Simulation summary

compound & symmetry & theory & remark & result \\
\hline
orthorhombic La2 Pd1 Si1 & Amm2 & r²SCAN & - & Si 3p orbital occupancy per atom 3.0; occupied Si 3p band center relative to the Fermi level -1.91 eV \\
orthorhombic Co1 Ge4 Ni1 Y2 & Amm2 & r²SCAN & - & Co–Ge nearest-neighbor distance 2.25 Å; Ni–Ge nearest-neighbor distance 2.27 Å; Y–Ge nearest-neighbor distance 3.08 Å \\
orthorhombic Ac4 Cl1 O8 P1 & Pmn2₁ & r²SCAN & - & P–O nearest-neighbor distance 1.54 Å; Ac–O nearest-neighbor distance 2.43 Å; O–Cl nearest-neighbor distance 3.19 Å \\
monoclinic Al2 Ga2 Mg7 & C2/m & r²SCAN & - & Ga 4s orbital occupancy per atom 1.5; occupied Ga 4s band center relative to the Fermi level -6.26 eV; Ga 4p orbital occupancy per atom 3.2; occupied Ga 4p band center relative to the Fermi level -3.16 eV; Al 3p orbital occupancy per atom 2.8; occupied Al 3p band center relative to the Fermi level -3.17 eV \\
TaNb6In & Pm-3 & r²SCAN & - & unscreened Drude plasma frequency ħω_p 3.06 eV; first (lowest) plasmon energy 20.10 eV; quasi-static Q_LSPR (−ε_1/ε_2) at 633 nm 0.19; solar absorptance at zero transmittance 34 %; light transmittance τ_v of a 10 nm layer 17 %; average interband ε₂ between 800 and 2500 nm 72 \\
cubic Br1 Cl1 Tl2 & Fm3̄m & r2SCAN+rVV10 & - & computed energy gap 2.21 eV \\
Sr2CuRhO5 & Cmc21 & r²SCAN & - & mean atomic volume 12.9 A^3/atom \\
LiAgBr3 & Cc & r2SCAN+rVV10 & - & principal EFG component V_zz at the Li site 0.03 ×10²¹ V/m²; principal EFG component V_zz at the Ag site -3.35 ×10²¹ V/m²; asymmetry parameter η of the Ag EFG tensor 0.33 \\
triclinic Gd2 Mo4 O15 & P1̄ & r²SCAN & - & Θ_CW -0.96 K \\
cubic In2 Ir1 Pd1 & Fm3̄m & r²SCAN & - & interband ε_2 at 3 eV 9.8; interband ε_2 at 5 eV 8.7 \\
tetragonal Ba1 Br4 Hg1 & I4₁/a & r2SCAN+rVV10 & - & mean atomic volume 34.5 A^3/atom \\
hexagonal In1 Pt1 Tm1 & P6̄2m & r²SCAN & metallic, and in good metals electrons carry most of the heat & electron thermal conductivity k_e at 300 K (WF law) 19 W/m-K; ratio of bulk to shear moduli (K/G) 3.08; longitudinal acoustic velocity 3.63 km s⁻¹; speed of sound (transverse waves) 1.73 km s⁻¹; mean acoustic wave velocity 1.94 km s⁻¹; Debye temperature θ_D 210 K; minimum lattice thermal conductivity 0.52 W/m-K \\
cubic Ga12 Rh1 Sc4 & Im3̄m & r²SCAN & - & interband ε_2 at 0.5 eV 109; interband ε_2 at 0.75 eV 67; interband ε_2 at 1 eV 43; interband ε_2 at 1.25 eV 51; interband ε_2 at 1.5 eV 32; interband ε_2 at 2 eV 20 \\
trigonal Hg1 S1 Sn1 & P3m1 & r2SCAN+SOC & - & spin-orbit-induced spin splitting in the valence band 5 meV; CB spin splitting 0.00 meV; spin-splitting parameter α of the conduction band 0.18 eV Å \\
Pd4B & I41/amd & r²SCAN & - & Pd 4d PDOS at E_F (states/eV/Pd atom) 0.25; B 2p PDOS at E_F (states/eV/B atom) 0.14 \\
DyUSe4 & C2/m & r2SCAN+rVV10 & - & magnitude of the U spin magnetic moment with spin-orbit coupling, excluding 4f moments 1.28 Bohr magnetons \\